Relaxed structures from a DFT study of Au on Ga's site at the Ga core of the 30° Shockley partial in GaAs (F-43m)

They can include metastable forms and reference structures, such as a clean host or a free molecule. Learned potentials proposed many of the starting structures, and made any amorphous part.

The defect in the dipole's cell (As288AuGa287, charge -1, net moment 1 μB), relaxed in r2SCAN:
576
Lattice="21.4436 -19.6645 0.9696 20.3312 19.6645 -0.8532 0 0 16.0337" pbc="T T T"
As 12.491 9.395 -0.351
Ga 28.721 10.233 -0.283
As 17.196 6.125 -0.179
Ga 26.454 6.944 -0.19
As 19.488 9.39 -0.161
As 26.424 9.393 -0.203
Ga 14.825 10.204 -0.232
Ga 21.805 10.205 -0.154
As 14.85 12.665 -0.209
As 21.914 2.848 -0.057
Ga 17.262 3.673 -0.112
Ga 24.215 3.668 -0.076
As 24.151 6.121 -0.14
Ga 19.516 6.936 -0.144
As 21.805 12.66 -0.125
Ga 17.179 13.484 -0.141
Ga 24.116 13.478 -0.15
As 17.236 15.942 -0.068
As 24.136 15.932 -0.079
Ga 15.218 0.405 0.05
Ga 19.566 16.776 -0.033
As 12.969 -0.461 0.115
Ga 22.039 0.396 0.064
Ga 12.99 -2.921 0.278
Ga 26.847 -2.874 0.261
As 29.285 -6.951 0.416
As 31.626 -3.614 0.429
Ga 10.733 -6.304 0.465
Ga 31.615 -6.088 0.517
As 10.758 -3.896 0.47
As 8.392 -7.001 0.598
Ga 6.103 -2.901 0.724
Ga 33.977 -2.819 0.845
As 6.139 -0.43 0.884
Ga 3.899 0.438 0.966
As 41.165 -0.422 1.072
Ga 38.869 0.411 1.108
As 34.121 -0.368 1.213
As 4.216 2.882 1.201
Ga 6.583 3.677 1.278
As 6.633 6.137 1.375
Ga 34.465 3.736 1.477
As 34.517 6.18 1.521
Ga 8.98 6.923 1.56
Ga 11.326 10.242 1.627
As 11.428 2.804 1.679
As 32.165 2.991 1.658
As 13.689 6.122 1.726
Ga 29.899 7.012 1.68
As 29.887 9.446 1.7
As 9.584 -0.626 1.769
Ga 13.745 3.664 1.8
As 27.617 6.138 1.806
Ga 16.017 6.937 1.809
As 16 9.394 1.785
As 22.962 9.388 1.847
Ga 18.324 10.21 1.838
Ga 25.271 10.206 1.811
As 25.264 12.656 1.837
As 18.44 2.852 1.918
As 25.376 2.852 1.937
Ga 20.749 3.667 1.935
Ga 27.67 3.68 1.871
As 20.683 6.12 1.87
Ga 22.994 6.935 1.865
As 18.336 12.667 1.866
Ga 20.656 13.487 1.887
Ga 23.018 16.776 1.95
As 30.01 -0.42 2.022
Ga 11.775 0.387 2.05
As 20.701 15.943 1.961
As 16.306 -0.421 2.102
As 23.206 -0.426 2.085
Ga 18.597 0.403 2.074
Ga 25.498 0.398 2.065
As 18.701 -16.792 2.177
Ga 21.021 -15.962 2.158
As 21.095 -13.507 2.242
As 21.041 -3.691 2.202
Ga 16.417 -2.873 2.213
Ga 23.351 -2.878 2.212
Ga 16.488 -12.675 2.298
Ga 23.417 -12.689 2.26
As 16.497 -10.224 2.328
As 23.443 -10.233 2.291
Ga 18.806 -9.41 2.287
Ga 25.768 -9.421 2.341
As 18.786 -6.958 2.275
As 25.761 -6.964 2.318
Ga 14.162 -6.162 2.342
Ga 21.097 -6.144 2.264
As 14.127 -3.711 2.294
As 28.044 -3.69 2.309
Ga 28.087 -6.145 2.393
Ga 9.563 -3.014 2.406
Ga 30.364 -2.832 2.354
Ga 32.147 0.649 2.362
As 30.445 -10.266 2.491
Ga 11.879 -9.446 2.457
As 11.87 -7.01 2.483
As 32.789 -6.947 2.552
Ga 7.238 -6.195 2.62
As 7.253 -3.753 2.675
Ga 35.129 -6.156 2.751
As 35.182 -3.697 2.825
Ga 7.497 0.402 2.773
Ga 37.536 -2.894 2.918
As 2.799 -0.423 2.958
Ga 0.517 0.419 3.003
As 37.77 -0.439 3.113
Ga 35.489 0.368 3.176
As 7.801 2.821 3.268
As 35.604 2.854 3.43
Ga 33.375 6.992 3.549
Ga 10.178 3.586 3.611
As 10.162 6.071 3.593
Ga 31.078 3.846 3.685
As 31.047 6.262 3.68
Ga 12.492 6.924 3.704
As 12.494 9.399 3.657
Ga 28.734 10.234 3.725
As 14.935 2.849 3.847
As 17.193 6.12 3.829
Ga 26.464 6.951 3.815
As 19.49 9.392 3.844
As 26.431 9.402 3.806
Ga 14.826 10.214 3.776
As 14.846 12.677 3.798
As 28.839 2.859 3.865
Ga 17.255 3.666 3.9
Ga 24.222 3.668 3.935
As 24.159 6.123 3.87
Ga 19.512 6.936 3.864
Ga 21.806 10.211 3.852
As 21.815 12.667 3.879
Ga 17.178 13.485 3.873
Ga 24.129 13.492 3.856
As 24.176 15.948 3.92
As 21.92 2.85 3.955
As 17.233 15.942 3.954
Ga 19.562 16.774 3.982
As 12.791 -0.441 4.137
As 19.771 -0.419 4.087
As 26.634 -0.426 4.106
Ga 15.092 0.403 4.07
Ga 22.067 0.399 4.083
Ga 28.918 0.38 4.054
As 22.17 -16.785 4.154
Ga 17.565 -15.965 4.206
Ga 24.506 -15.957 4.178
As 17.578 -3.69 4.222
As 24.532 -3.695 4.239
Ga 19.879 -2.871 4.197
As 17.632 -13.506 4.285
As 24.578 -13.501 4.265
Ga 19.944 -12.686 4.256
Ga 26.915 -12.693 4.338
As 19.962 -10.229 4.289
Ga 15.346 -9.41 4.344
Ga 22.279 -9.413 4.292
As 15.326 -6.963 4.338
As 22.264 -6.959 4.277
Ga 17.629 -6.142 4.28
Ga 24.585 -6.148 4.307
Ga 12.946 -2.891 4.282
Ga 26.85 -2.872 4.28
As 13.046 -10.238 4.434
As 26.948 -10.23 4.358
As 29.296 -6.941 4.422
As 31.655 -3.59 4.426
Ga 29.283 -9.415 4.469
Ga 10.685 -6.154 4.472
Ga 31.626 -6.075 4.516
As 10.653 -3.694 4.475
As 8.388 -6.986 4.609
Ga 6.164 -2.891 4.723
Ga 34.039 -2.854 4.839
As 6.374 -0.43 4.82
Ga 4.065 0.414 4.918
Ga 32.258 0.647 4.855
As 41.153 -0.426 5.111
As 34.389 -0.434 5.22
Ga 38.869 0.416 5.163
As 4.242 2.871 5.195
Ga 6.6 3.663 5.271
As 6.646 6.129 5.37
Ga 34.511 3.759 5.461
As 34.534 6.197 5.531
As 32.232 2.974 5.633
Ga 8.987 6.92 5.563
Ga 11.326 10.249 5.634
As 11.399 2.797 5.695
As 13.682 6.114 5.737
Ga 29.906 7.005 5.715
As 29.889 9.444 5.718
Ga 13.726 3.651 5.815
As 27.62 6.139 5.815
Ga 16.011 6.931 5.815
As 16.001 9.388 5.787
Ga 18.326 10.205 5.844
Ga 25.267 10.207 5.818
As 25.259 12.656 5.848
As 18.437 2.853 5.926
As 25.387 2.852 5.948
Ga 20.746 3.668 5.942
Ga 27.681 3.682 5.854
As 20.68 6.121 5.877
Ga 22.991 6.937 5.869
As 22.959 9.39 5.854
As 18.345 12.661 5.87
Ga 20.665 13.486 5.892
Ga 23.04 16.781 5.947
As 30.274 -0.344 6.018
As 20.721 15.942 5.962
As 16.297 -0.42 6.073
As 23.226 -0.42 6.115
Ga 11.598 0.372 6.131
Ga 18.588 0.403 6.061
Ga 25.527 0.4 6.111
As 18.711 -16.786 6.195
Ga 21.029 -15.957 6.172
As 21.047 -3.685 6.217
Ga 16.402 -2.871 6.211
Ga 23.36 -2.872 6.227
As 21.1 -13.501 6.252
Ga 16.504 -12.662 6.306
Ga 23.421 -12.679 6.27
As 16.503 -10.214 6.341
As 23.45 -10.223 6.299
Ga 18.812 -9.402 6.299
As 18.789 -6.95 6.288
As 25.778 -6.949 6.325
Ga 14.155 -6.151 6.341
Ga 21.101 -6.137 6.276
As 14.109 -3.701 6.285
As 28.082 -3.661 6.313
Ga 11.874 -9.432 6.44
Ga 25.778 -9.409 6.35
As 11.86 -6.993 6.442
Ga 28.107 -6.124 6.399
Ga 30.408 -2.784 6.351
As 30.449 -10.265 6.498
As 32.788 -6.938 6.56
Ga 7.228 -6.185 6.633
Ga 9.53 -2.963 6.561
As 7.234 -3.752 6.711
Ga 35.131 -6.159 6.769
As 35.182 -3.697 6.856
Ga 37.532 -2.882 6.938
As 2.882 -0.418 6.91
Ga 7.402 0.408 6.928
As 9.572 -0.599 7.03
Ga 0.6 0.419 6.971
As 37.726 -0.42 7.166
Ga 35.445 0.461 7.251
As 7.762 2.838 7.293
As 35.606 2.913 7.455
Ga 10.152 3.581 7.625
As 10.156 6.067 7.605
Ga 33.376 7.002 7.557
Ga 31.101 3.722 7.678
As 31.077 6.18 7.685
Ga 12.485 6.923 7.711
As 12.492 9.398 7.663
Ga 28.717 10.252 7.722
As 17.193 6.126 7.838
Ga 26.454 6.944 7.821
As 26.425 9.396 7.811
Ga 14.83 10.197 7.779
As 14.86 12.655 7.797
As 14.94 2.843 7.854
As 28.831 2.888 7.877
Ga 17.25 3.673 7.906
Ga 24.217 3.67 7.938
As 24.15 6.123 7.876
Ga 19.512 6.938 7.873
As 19.488 9.393 7.855
Ga 21.804 10.21 7.862
As 21.808 12.666 7.892
Ga 17.188 13.478 7.875
Ga 24.12 13.49 7.866
As 17.256 15.934 7.95
As 24.154 15.943 7.938
Ga 29.098 0.454 8.033
As 21.914 2.849 7.96
Ga 19.588 16.772 7.984
As 12.898 -0.435 8.117
As 19.737 -0.416 8.096
As 26.776 -0.405 8.108
Ga 15.159 0.395 8.074
Ga 22.041 0.397 8.091
As 22.192 -16.784 8.157
Ga 17.586 -15.953 8.225
Ga 24.524 -15.959 8.178
As 17.56 -3.682 8.229
As 24.559 -3.679 8.247
Ga 19.866 -2.867 8.203
As 17.642 -13.496 8.297
As 24.588 -13.502 8.266
Ga 19.953 -12.679 8.267
Ga 26.925 -12.7 8.339
As 19.972 -10.222 8.297
Ga 22.288 -9.405 8.301
As 15.311 -6.953 8.346
As 22.278 -6.95 8.284
Ga 17.617 -6.135 8.288
Ga 24.6 -6.135 8.314
Ga 12.95 -2.889 8.292
Ga 26.886 -2.858 8.289
As 13.029 -10.216 8.44
As 26.952 -10.234 8.364
Ga 15.337 -9.403 8.353
As 29.296 -6.938 8.432
As 31.643 -3.586 8.444
Ga 29.285 -9.415 8.476
Ga 10.723 -6.248 8.485
Ga 31.625 -6.073 8.53
As 10.714 -3.843 8.49
As 8.39 -6.984 8.61
Ga 6.123 -2.869 8.744
Ga 34.009 -2.843 8.857
As 6.209 -0.406 8.912
Ga 3.954 0.424 8.974
As 41.248 -0.429 9.089
Ga 38.974 0.415 9.127
As 34.259 -0.39 9.226
As 4.221 2.877 9.215
Ga 6.585 3.671 9.289
As 6.636 6.133 9.389
Ga 34.524 3.773 9.511
As 34.537 6.209 9.543
Ga 8.982 6.917 9.573
Ga 11.324 10.243 9.642
As 11.413 2.794 9.701
As 32.218 3.046 9.731
As 13.684 6.119 9.742
Ga 29.894 7.033 9.671
As 29.883 9.464 9.699
Ga 13.727 3.658 9.815
As 27.619 6.142 9.816
Ga 16.011 6.935 9.826
As 15.998 9.393 9.803
Ga 25.267 10.208 9.824
As 18.431 2.853 9.933
As 25.38 2.853 9.947
Ga 20.741 3.668 9.949
Ga 27.67 3.685 9.89
As 20.678 6.121 9.886
Ga 22.989 6.936 9.879
As 22.959 9.389 9.863
Ga 18.323 10.208 9.855
As 18.338 12.664 9.886
As 25.261 12.656 9.853
Ga 20.659 13.486 9.906
As 9.511 -0.608 9.951
As 20.711 15.942 9.985
Ga 23.03 16.778 9.968
As 16.271 -0.417 10.123
As 23.248 -0.417 10.093
Ga 11.694 0.365 10.096
Ga 18.569 0.403 10.089
Ga 25.558 0.402 10.083
As 18.733 -16.787 10.203
Ga 21.045 -15.957 10.178
As 21.05 -3.683 10.214
Ga 16.397 -2.867 10.231
Ga 23.364 -2.869 10.226
As 30.178 -0.373 10.165
As 21.109 -13.501 10.259
Ga 16.509 -12.657 10.318
Ga 23.43 -12.683 10.275
As 16.506 -10.21 10.343
As 23.453 -10.225 10.307
Ga 18.815 -9.399 10.303
As 25.777 -6.951 10.334
As 18.793 -6.948 10.288
Ga 21.104 -6.135 10.278
As 14.102 -3.693 10.306
As 28.086 -3.664 10.334
Ga 32.36 0.699 10.349
Ga 25.779 -9.412 10.356
Ga 14.15 -6.143 10.359
Ga 28.105 -6.127 10.412
Ga 30.426 -2.825 10.413
As 30.446 -10.269 10.507
Ga 11.873 -9.423 10.471
As 11.857 -6.985 10.5
Ga 9.544 -2.959 10.473
As 32.786 -6.946 10.57
Ga 7.231 -6.188 10.636
As 7.247 -3.752 10.699
Ga 35.138 -6.187 10.756
As 35.202 -3.739 10.826
Ga 37.552 -2.909 10.932
Ga 7.524 0.397 10.903
As 2.839 -0.422 10.98
Ga 0.555 0.416 11.034
As 37.862 -0.457 11.108
Ga 35.613 0.378 11.159
As 7.778 2.835 11.3
As 35.624 2.855 11.464
Ga 10.155 3.579 11.622
As 10.159 6.066 11.614
Ga 33.378 7.007 11.567
Ga 31.019 3.926 11.694
As 31.034 6.324 11.675
Ga 12.487 6.921 11.72
As 12.491 9.396 11.674
Ga 28.732 10.234 11.736
As 17.188 6.118 11.847
Ga 26.461 6.954 11.827
As 26.429 9.403 11.818
Ga 14.823 10.209 11.795
As 14.842 12.671 11.82
As 14.925 2.843 11.862
As 28.819 2.878 11.889
Ga 17.247 3.664 11.917
Ga 24.217 3.67 11.944
As 24.157 6.124 11.881
Ga 19.509 6.934 11.882
As 19.487 9.389 11.863
Ga 21.804 10.208 11.871
As 21.813 12.664 11.9
Ga 17.174 13.479 11.892
Ga 24.127 13.488 11.874
As 24.172 15.945 11.947
As 21.916 2.851 11.963
As 17.23 15.936 11.978
Ga 19.56 16.771 12.001
As 19.77 -0.419 12.084
As 26.69 -0.411 12.128
Ga 15.064 0.396 12.108
Ga 22.064 0.4 12.075
As 22.181 -16.786 12.178
Ga 17.581 -15.962 12.23
Ga 24.513 -15.959 12.194
As 17.577 -3.689 12.23
Ga 19.879 -2.87 12.206
As 12.75 -0.438 12.197
Ga 28.995 0.409 12.181
As 17.642 -13.502 12.304
As 24.581 -13.503 12.283
Ga 19.952 -12.683 12.272
As 19.967 -10.226 12.303
Ga 22.284 -9.41 12.306
As 15.327 -6.956 12.346
As 22.27 -6.955 12.29
Ga 17.631 -6.138 12.293
Ga 24.59 -6.143 12.321
As 24.543 -3.688 12.251
Ga 12.937 -2.885 12.312
Ga 26.864 -2.864 12.301
Ga 26.915 -12.695 12.35
As 13.048 -10.226 12.442
As 26.945 -10.233 12.374
Ga 15.348 -9.401 12.358
As 29.289 -6.951 12.443
Ga 29.28 -9.422 12.484
Ga 10.681 -6.15 12.509
Ga 31.617 -6.091 12.544
As 10.644 -3.69 12.525
As 31.644 -3.616 12.485
As 8.385 -6.988 12.621
Ga 6.159 -2.901 12.746
Ga 34.035 -2.929 12.825
As 6.344 -0.437 12.895
As 34.372 -0.518 13.036
Ga 4.047 0.415 12.976
Au 32.257 0.671 12.974
As 41.154 -0.428 13.132
Ga 38.866 0.407 13.192
As 4.236 2.873 13.22
Ga 6.589 3.679 13.288
As 6.638 6.138 13.393
Ga 34.454 3.764 13.471
As 34.533 6.204 13.543
As 32.146 3.077 13.607
Ga 8.982 6.92 13.579
As 11.38 2.777 13.724
Ga 29.895 7.02 13.733
As 29.885 9.453 13.732
Ga 11.324 10.239 13.652
Ga 13.718 3.637 13.831
As 13.674 6.103 13.755
As 27.611 6.15 13.83
Ga 16.006 6.925 13.835
As 15.995 9.385 13.81
Ga 25.268 10.201 13.835
As 18.44 2.852 13.939
Ga 27.656 3.697 13.879
As 20.682 6.12 13.893
Ga 22.993 6.934 13.885
As 22.959 9.386 13.871
Ga 18.321 10.201 13.864
As 25.257 12.649 13.866
As 18.338 12.658 13.891
Ga 20.658 13.482 13.911
As 25.368 2.853 13.958
Ga 20.749 3.667 13.956
As 20.709 15.938 13.985
Ga 23.025 16.777 13.967
As 16.317 -0.426 14.08
As 23.2 -0.426 14.107
Ga 18.604 0.403 14.068
Ga 25.489 0.398 14.094
As 18.711 -16.794 14.219
Ga 21.027 -15.962 14.193
As 21.043 -3.689 14.225
Ga 16.415 -2.877 14.227
Ga 23.354 -2.876 14.234
As 30.255 -0.378 14.167
As 21.095 -13.506 14.271
Ga 16.501 -12.658 14.32
Ga 23.416 -12.686 14.286
As 23.442 -10.231 14.316
Ga 18.813 -9.403 14.313
As 18.79 -6.952 14.3
As 25.761 -6.967 14.343
Ga 21.101 -6.141 14.288
As 14.124 -3.712 14.294
As 28.056 -3.695 14.335
Ga 11.622 0.369 14.256
As 16.504 -10.211 14.353
Ga 25.767 -9.422 14.366
Ga 14.164 -6.162 14.357
Ga 28.085 -6.147 14.419
Ga 30.364 -2.796 14.404
As 30.445 -10.269 14.516
Ga 11.878 -9.446 14.456
As 11.872 -7.012 14.455
As 32.782 -6.953 14.582
Ga 9.528 -3.012 14.632
Ga 7.229 -6.209 14.651
As 7.225 -3.772 14.734
Ga 35.121 -6.163 14.792
As 35.16 -3.705 14.883
As 2.84 -0.421 14.946
Ga 37.505 -2.884 14.951
Ga 0.56 0.416 15.007
Ga 7.338 0.425 14.985
As 37.621 -0.416 15.149
Ga 35.285 0.43 15.208
As 9.514 -0.619 15.26
As 7.753 2.847 15.313
As 35.552 2.884 15.451
Ga 10.148 3.591 15.646
As 10.151 6.073 15.625
Ga 33.364 6.99 15.571
Ga 31.05 3.746 15.678
As 31.054 6.197 15.705
Ga 12.486 6.921 15.73
As 14.95 2.845 15.869
As 28.791 2.872 15.884
Ga 28.928 0.415 16.011
As 19.742 -0.421 16.105
As 26.646 -0.426 16.11
As 22.183 -16.788 16.181
Ga 17.541 -15.972 16.23
Ga 24.514 -15.958 16.198
As 17.57 -3.691 16.243
Ga 19.872 -2.872 16.218
As 17.623 -13.511 16.31
As 24.58 -13.503 16.287
Ga 19.937 -12.691 16.282
As 19.96 -10.234 16.313
Ga 22.277 -9.418 16.318
As 22.263 -6.963 16.301
Ga 24.583 -6.151 16.33
Ga 17.623 -6.143 16.304
As 24.53 -3.697 16.261
Ga 26.916 -12.7 16.36
As 26.944 -10.237 16.383
Ga 15.337 -9.414 16.368
As 15.318 -6.964 16.361
As 13.03 -10.229 16.456
Ga 29.278 -9.422 16.494
